formula & symmetry & functional & result \\
\hline
Ca$_2$Pd$_5$Cu$_2$Ag intermetallic & P4/mbm & r²SCAN & Pd 4d electron count per atom (filled states) 9.6; band center ε_4d − E$_F$ of occupied Pd states -2.45 eV; Cu 3d electron count per atom (filled states) 9.8; band center ε_3d − E$_F$ of occupied Cu states -2.59 eV; Ag 4d electron count per atom (filled states) 9.9; band center ε_4d − E$_F$ of occupied Ag states -4.32 eV \\
BiCrF5 & C2/c & r2SCAN+U & Bi 6s electron count per atom (filled states) 1.9; band center ε_6s − E$_{VBM}$ of occupied Bi states -10.05 eV; Bi 6p electron count per atom (filled states) 0.9; band center ε_6p − E$_{VBM}$ of occupied Bi states -7.14 eV; Cr 3d electron count per atom (filled states) 4.3; band center ε_3d − E$_{VBM}$ of occupied Cr states -1.45 eV \\